{"formula": "Bi2ZrO5(001) surface", "sg": "Pnma", "xc": "the study of adsorption in HSE06 (starting from r2SCAN's structures)", "energy of adsorption of CO from the Heyd–Scuseria–Ernzerhof (HSE06) functional [eV]": -0.12}
{"formula": "AgCuZnSiS4", "sg": "Pc", "case": "(010) surface", "xc": "the study of adsorption in HSE06 (starting from r2SCAN's structures)", "energy of adsorption of CO from the Heyd–Scuseria–Ernzerhof (HSE06) functional [eV]": -0.49}
{"formula": "HfPtSn", "sg": "F-43m", "case": "(110) surface, slab: large", "xc": "the study of adsorption in HSE06 (starting from r2SCAN+rVV10's structures)", "energy of adsorption of CO from the Heyd–Scuseria–Ernzerhof (HSE06) functional [eV]": -1.60}
{"formula": "AgInHfS4(112) surface", "sg": "P4122", "xc": "the study of adsorption in HSE06 (starting from r2SCAN+rVV10's structures)", "energy of adsorption of CO from the Heyd–Scuseria–Ernzerhof (HSE06) functional [eV]": -0.58}
{"formula": "AgZn2AlS4(102) surface", "sg": "I-42m", "case": "slab: large", "xc": "the study of adsorption in HSE06 (starting from r2SCAN's structures)", "energy of adsorption of CO from the Heyd–Scuseria–Ernzerhof (HSE06) functional [eV]": -0.50}
{"formula": "Nb6I13F", "sg": "Cc", "case": "(010) surface", "xc": "the study of adsorption in HSE06 (starting from r2SCAN+rVV10's structures)", "energy of adsorption of CO from the Heyd–Scuseria–Ernzerhof (HSE06) functional [eV]": -0.65}
{"formula": "AgAl2PS6(100) surface", "sg": "Fdd2", "case": "slab: large", "xc": "the study of adsorption in HSE06 (starting from r2SCAN's structures)", "energy of adsorption of CO from the Heyd–Scuseria–Ernzerhof (HSE06) functional [eV]": -0.52}
{"formula": "LiBaP(001) surface", "sg": "P4/nmm", "xc": "the study of adsorption in HSE06 (starting from r2SCAN's structures)", "energy of adsorption of CO from the Heyd–Scuseria–Ernzerhof (HSE06) functional [eV]": -0.37}
{"formula": "beta-Ga2Se3(010) surface", "case": "slab: large", "xc": "the study of adsorption in HSE06 (starting from r2SCAN+rVV10's structures)", "energy of adsorption of CO from the Heyd–Scuseria–Ernzerhof (HSE06) functional [eV]": -0.31}
{"formula": "Na8Au2Te5Cl30(001) surface", "sg": "P-1", "case": "slab: large", "xc": "the study of adsorption in HSE06 (starting from r2SCAN+rVV10's structures)", "energy of adsorption of CO from the Heyd–Scuseria–Ernzerhof (HSE06) functional [eV]": -0.70}
{"formula": "ordered Hg0.5Zn0.5Te(102) surface", "sg": "I-42d", "case": "slab: large", "xc": "the study of adsorption in HSE06 (starting from r2SCAN+rVV10's structures)", "energy of adsorption of CO from the Heyd–Scuseria–Ernzerhof (HSE06) functional [eV]": -0.14}
{"formula": "AgMg3Pd(PO4)3(010) surface", "sg": "Imma", "xc": "the study of adsorption in HSE06 (starting from r2SCAN+rVV10's structures)", "energy of adsorption of CO from the Heyd–Scuseria–Ernzerhof (HSE06) functional [eV]": -0.23}
{"formula": "CsNb8O14(001) surface", "sg": "C2/m", "xc": "the study of adsorption in HSE06 (starting from r2SCAN's structures)", "energy of adsorption of CO from the Heyd–Scuseria–Ernzerhof (HSE06) functional [eV]": -0.75}
{"formula": "CuFeS2(010) surface", "sg": "Pmc21", "case": "slab: large", "xc": "the study of adsorption in HSE06 (starting from r2SCAN's structures)", "energy of adsorption of CO from the Heyd–Scuseria–Ernzerhof (HSE06) functional [eV]": -0.49}
{"formula": "ZnTe(001) surface", "sg": "P42/mnm", "case": "slab: large", "xc": "the study of adsorption in HSE06 (starting from r2SCAN+rVV10's structures)", "energy of adsorption of CO from the Heyd–Scuseria–Ernzerhof (HSE06) functional [eV]": -0.23}
{"formula": "chalcopyrite CuBS2(110) surface", "case": "slab: large", "xc": "the study of adsorption in HSE06 (starting from r2SCAN's structures)", "energy of adsorption of CO from the Heyd–Scuseria–Ernzerhof (HSE06) functional [eV]": -0.51}
{"formula": "delafossite CuGaO2", "sg": "R-3m", "case": "(01-12) surface, slab: large", "xc": "the study of adsorption in HSE06 (starting from r2SCAN's structures)", "energy of adsorption of CO from the Heyd–Scuseria–Ernzerhof (HSE06) functional [eV]": -0.16}
{"formula": "Be2GeSiP4", "sg": "I-4", "case": "(100) surface, slab: large", "xc": "the study of adsorption in HSE06 (starting from r2SCAN's structures)", "energy of adsorption of CO from the Heyd–Scuseria–Ernzerhof (HSE06) functional [eV]": -0.99}
{"formula": "MnAs2O6", "sg": "P-31m", "case": "(10-12) surface, slab: large", "xc": "the study of adsorption in HSE06 (starting from r2SCAN's structures)", "energy of adsorption of CO from the Heyd–Scuseria–Ernzerhof (HSE06) functional [eV]": -0.41}